First-principles data

We ran r2SCAN+rVV10 on an m-HfO2 (111) slab in vacuum (P21/c, 6 cation layers) (bare slab, 2 Gd_Hf + 1 V_O per 49 Å² cell, Gd in the middle layers) (remark: not checked against measurements) and found that its ΔE_sol (host + bixbyite Gd2O3 → doped host + monoclinic HfO2) is 0.756 eV per Gd and its magnitude of the doping-induced change in the vacuum-level step is 0.24 eV.

We ran PBEsol on r2SCAN+rVV10 geometries on an m-ZrO2 (-111) slab in vacuum (P21/c, 6 cation layers) (2 × H2O on each surface, 2 Gd replacing Zr with 1 O vacancy per 44 Å², dopants in the midplane layers) (remark: not checked against measurements) and found that its ΔE_sol (host + bixbyite Gd2O3 → doped host + monoclinic ZrO2) is 0.618 eV per Gd.